First-principles data

1. full-Heusler Co2MnSi, (110) surface, 3.9 Å film: PBE WF 4.62 eV
2. Ni3Fe, (111) film, about 10 Å thick, with Pt for the outermost Ni: PBEsol WF 5.49 eV
3. SnPb2Si3Ge6 in P31m, (10-10) surface, 6.2 Å film: r2SCAN WF 4.11 eV
4. TiAl in P-6m2, (11-20) surface, 10.0 Å film: PBE WF 3.46 eV
5. TaS2, sheet: PBEsol WF 5.95 eV
6. ordered HfTe1.75Se0.25, sheet: LDA WF 5.03 eV
7. Fe2Mn in I4/mmm, (001) surface, 5.3 Å film: r2SCAN (remark: doubtful) WF 4.86 eV
8. CrSb, (10-10) film, about 10 Å thick, with Ge for the outermost Sb: PBE WF 4.51 eV
9. CuCrBr4 in P2/m, sheet, 2 layers: rVV10 WF 5.21 eV
10. epsilon-Au3In, (100) surface, 4.7 Å film: PBE WF 4.63 eV
11. PdNiGe2 in Pmc21, (010) surface, 18.0 Å film: r2SCAN WF 4.29 eV
12. HfN in P63/mmc, (10-10) surface, 8.1 Å film: PBEsol WF 3.82 eV; vs experiment: HfN (Fm-3m): work function = 3.7 eV